Computed values

With r2SCAN meta-GGA, we obtain for La5Pt2Bi [I4/mcm] a field gradient Vzz (Pt) of 1.07 ×10²¹ V/m², a field gradient's asymmetry (Pt) of 0.52, a field gradient Vzz (Bi) of -2.05 ×10²¹ V/m², a quadrupole coupling size (Bi) of 20.9 MHz and a highest NQR line (Bi) of 3.48 MHz.
With r2SCAN meta-GGA, we obtain for AcIrBeN [P4/nmm] a field gradient Vzz (Ac) of 1.54 ×10²¹ V/m², a field gradient Vzz (Ir) of 20.3 ×10²¹ V/m², a field gradient's asymmetry (Ir) of 0.00, a quadrupole coupling size (Ir) of 400 MHz and a highest NQR line (Ir) of 200 MHz.
With r2SCAN meta-GGA, we obtain for In$_{3}$Pd$_{2}$PtY$_{3}$ [P$\bar{6}$2m] a field gradient Vzz (Pt) of 11.6 ×10²¹ V/m² and a field gradient's asymmetry (Pt) of 0.00.
Calculations on the B vacancy (VB) in B$_{6}$F$_{2}$O$_{11}$Sr$_{3}$ [P2$_{1}$] (under growth conditions most conducive to the defect, on the 2a site at (0.1, 0.86, 0.94)) with r²SCAN with HSE06 band edges yield a formation energy with Fermi level at valence band top (charge -1) of 7.54 eV.
With r2SCAN meta-GGA, we obtain for AlCoFeSi [F$\bar{4}$3m] (remark: The state that began with all its spins parallel has moments of quite other sizes, and lies 19 meV per spin above this order in r2SCAN, which is far less than in the model. So its spins don't follow the model, and none of these values can be relied on) a Neel temperature of 115 K, a mean field temperature of 182 K, a Curie Weiss temperature of -190 K, a magnon bandwidth of 291 meV, a fastest magnon speed of 110 km/s and a slowest magnon speed of 53 km/s.
Calculations on the 197Au Mössbauer spectrum of Au$_{2}$Ge$_{2}$Sr$_{5}$ [Cmce] with r2SCAN meta-GGA yield a quadrupole splitting (Au) of -1.10 mm/s, a field gradient Vzz (Au) of -10.3 ×10²¹ V/m² and a field gradient's asymmetry (Au) of 0.24.
Calculations on the ZnTe(110) [F$\bar{4}$3m]/Cu$_{2}$O(110) [Pn$\bar{3}$m] interface with r²SCAN+rVV10 yield an interface dipole of 0.12 eV.
Calculations on BiO$_{12}$P$_{4}$ [C2/c] with r2SCAN meta-GGA yield a formation energy of -2.04 eV/atom.
Calculations on Ba$_{4}$Ga$_{2}$Zn$_{3}$ [C2/m] with r2SCAN meta-GGA yield a field gradient Vzz (Ga) of 4.72 ×10²¹ V/m², a field gradient's asymmetry (Ga) of 0.02, a quadrupole coupling size (Ga) of 19.5 MHz and a highest NQR line (Ga) of 9.75 MHz.
Calculations on CsIrLi$_{6}$O$_{6}$ [R$\bar{3}$m] with r²SCAN shifted to the HSE06 gap yield a direct absorption at 589 nm of 4.2 per μm and an efficiency of an ideal solar cell 0.5 μm thick by direct absorption of 24.8 %.
Calculations on cesium nickel hexacyanoferrate(II) (Cs$_{2}$NiFe(CN)$_{6}$) [Fm$\bar{3}$m] (at 300 kelvin) with r2SCAN meta-GGA yield a median free path (heat carriers) of 4.1 nm and a median lifetime (heat carriers) of 1.2 ps.
With r²SCAN+SOC, we obtain for MoSSe$_{3}$W [P$\bar{6}$m2] (remark: The undoped crystal's own electrons and holes change the coefficient by 10 μV/K or more up to 10¹⁸ per cm³ at 600 K and up to 10¹⁹ at 900 K, and the second set's often at heavier doping and lower temperature too. Those values, of which some even have their sign reversed, hang on the gap, and on giving electrons and holes the same relaxation time. r2SCAN usually makes a gap too narrow. HSE06 gives these bands a gap of 0.79 eV) a undoped Seebeck coefficient (c, 300 K) of 1267 μV/K and a undoped Seebeck coefficient (c, 600 K) of 717 μV/K.
With r²SCAN+SOC, we obtain for Tl2Cr2AsS6 [C2/m] an orbital moments (spins along [1 0 0.14], Cr) of -0.021 μB.
With r2SCAN meta-GGA, we obtain for BaAlOsO6 [P312] a field gradient Vzz (Os) of -42.8 ×10²¹ V/m², a field gradient's asymmetry (Os) of 0.04, a quadrupole coupling size (Os) of 890 MHz and a highest NQR line (Os) of 445 MHz.
Calculations on a Zn antisite on the Cd site (ZnCd) in Cd$_{2}$O$_{3}$Zn [Imm2] (under the most favorable growth conditions for the defect) with r²SCAN with HSE06 band edges yield a formation energy with Fermi level in mid gap of 0.00 eV.
With r²SCAN+SOC, we obtain for FePd$_{3}$ [Pmmn] an orbital moments (spins along a, Fe) of 0.073 μB and an orbital moments (spins along b, Fe) of 0.066 μB.
Calculations on a Ni antisite on the Ca site (NiCa) in Ca$_{4}$NiO$_{6}$ [R$\bar{3}$c] (Wyck. 6a, frac. coords. 0 0 0.25) with r²SCAN with HSE06 band edges (remark: further charges may be stable) yield a transition level above valence band (+1/0) of 1.38 eV and a transition level below conduction band (+1/0) of 1.67 eV.
Calculations on barium monofluoride (BaF) [I$\bar{4}$3m] with r2SCAN meta-GGA yield a field gradient Vzz (Ba) of -18.7 ×10²¹ V/m², a field gradient's asymmetry (Ba) of 0.07, a quadrupole coupling size (Ba) of 107 MHz, a highest NQR line (Ba) of 53.5 MHz, a field gradient Vzz (F) of -0.69 ×10²¹ V/m² and a field gradient's asymmetry (F) of 0.09.
With r2SCAN meta-GGA, we obtain for the 197Au Mössbauer spectrum of Au$_{2}$Ga$_{2}$ScZn$_{2}$ [R$\bar{3}$m] a quadrupole splitting (Au) of 0.97 mm/s, a field gradient Vzz (Au) of 9.11 ×10²¹ V/m² and a field gradient's asymmetry (Au) of 0.00.
With r2SCAN meta-GGA, we obtain for amorphous Ni85Ta9P6 (remark: a learned potential made the glass; the density missed its lab check) a mean coordination by solid-angle shells of 12.150 and a mean bond length by solid-angle shells of 2.508 Å.
Calculations on Cr$_{3}$InMn$_{2}$Se$_{8}$ [R$\bar{3}$m] with r²SCAN+SOC yield an orbital moments (spins along c, Mn) of 0.012 μB, an orbital moments (spins along a, Mn) of 0.012 μB and an orbital moments (spins along a, Cr) of -0.003 μB.
With r²SCAN with HSE06 band edges, we obtain for interstitial Mg ($\mathrm{Mg_{i}}$) in Br$_{4}$Li$_{2}$Mg [Cmmm] (under the most favorable growth conditions for the defect) a formation energy with Fermi level in mid gap of -0.88 eV.
With r2SCAN meta-GGA, we obtain for Ga$_{3}$Ge$_{2}$PtSc$_{2}$Y [Amm2] a field gradient Vzz (Pt) of 1.66 ×10²¹ V/m² and a field gradient's asymmetry (Pt) of 0.81.
Calculations on the Nb vacancy (VNb) in tetragonal yttrium niobate [I4$_{1}$/a] with r²SCAN with HSE06 band edges yield a unpaired electrons (charge +3) of 2.